DFT results

According to r2SCAN+rVV10, iPrOH adsorbed on a free monolayer of WS2 (molecularly adsorbed at 0.72 per nm²) has a shortest nonbonded distance from adsorbate H to surface S of 2.83 Å.

At the r2SCAN level, an O atom (neighbours Ga at 1.85 Å (which has 3 O), Zn at 2.01 Å (4 O), In at 2.33 Å (5 O), In at 2.46 Å (6 O); 2.61 Å from the defect) at an O vacancy holding one H (charge -1; as H on metal; the missing O was bonded to 1 Ga and 3 Zn; nearest metals Ga at 1.8 Å, Zn at 1.9 Å, Zn at 2.5 Å, Zn at 2.9 Å and Zn at 3.3 Å) in amorphous In-Ga-Zn oxide (In:Ga:Zn = 2:1:3) (remark: such values missed their lab check; a learned potential made the glass; it may ionize in a larger cell; metals trap two of the electrons, and in HSE06 such forms are almost never as stable as charge +1) shows a quadrupole coupling C_Q of ¹⁷O of 3.77 MHz and a field-gradient asymmetry η of 0.04.

According to r2SCAN, Zr_Y-Zr_Y in bixbyite Y2O3 (most stable geometry for each charge state) (remark: not checked against measurements) has a relaxation volume (charge 0) of -9.4 Å³, a slope of the formation energy with tensile biaxial strain in the (001) plane (charge 0, minimum over orientations) of 77 meV/%, a slope of the formation energy with tensile biaxial strain in the (001) plane (charge 0, maximum over orientations) of 104 meV/%, a slope of the formation energy with tensile strain under uniaxial stress along [110] (charge 0, minimum over orientations) of 4 meV/% and a slope of the formation energy with tensile strain under uniaxial stress along [110] (charge 0, maximum over orientations) of 61 meV/%.

According to RPBE//rev-vdW-DF2, the reaction MoF5* → MoF4* + F* on Mo(110) precovered with 10.7 F per nm² (1.12 nm² cell) (remark: the layer rearranges into a higher form than its reference, and a lower one may exist; an adsorbed state may be short-lived; it may split as it lands; the layer has a lower arrangement that the search missed) has an activation barrier from the adsorbed reactant of 0.24 eV.